DFT results

Sc3InN4 (space group C2/c) by r²SCAN → average distance d_avg from In to the 6 nearest atoms 2.324 angstrom